Li5BO4 [Pmmn] | r²SCAN | computed energy band gap 6.20 eV
tetragonal Mn$_{2}$PtSn [I-4m2, no. 119] | r2SCAN+rVV10 | computed energy band gap 0.00 eV
tetragonal PtRh$_{2}$O$_{4}$ [I4$_{1}$/amd, no. 141] | r²SCAN | computed energy band gap 0.07 eV
monoclinic K$_{2}$SiSe$_{3}$ [C2/m, no. 12] | r²SCAN | computed energy band gap 2.26 eV
tetragonal CuMn$_{2}$ScSe$_{4}$ [P4$_{2}$/nmc, no. 137] | GGA-PBE | computed energy band gap 1.11 eV
SbBO3 [P21/c] | HSE06 | computed energy band gap 4.72 eV
tetragonal LiBe$_{2}$AlTe$_{4}$ [I-42m, no. 121] | HSE06 | computed energy band gap 2.83 eV
orthorhombic ScRh$_{2}$Si [Pnma, no. 62] | GGA-PBE | computed energy band gap 0.00 eV
orthorhombic RbMn$_{2}$AsPo [Cmcm, no. 63] | r²SCAN | computed energy band gap 1.36 eV
monoclinic FeCrO$_{4}$ (iron(II) chromate) [Pc, no. 7] | r2SCAN+U | computed energy band gap 0.82 eV
tetragonal Na$_{2}$O (sodium oxide) [P4/nmm, no. 129], treated as non-magnetic | r²SCAN | computed energy band gap 2.47 eV
KPbIO6 [P312] | HSE06 | computed energy band gap 3.14 eV
KN3 [C2/m] | r2SCAN+rVV10 | computed energy band gap 4.70 eV
Cs3MnFeS4 [P1] | GGA-PBE | computed energy band gap 0.76 eV
orthorhombic MnCoGe$_{4}$ [Aea2, no. 41] | r²SCAN | computed energy band gap 0.00 eV
RbFePdF6 [F-43m] | HSE06 | computed energy band gap 3.88 eV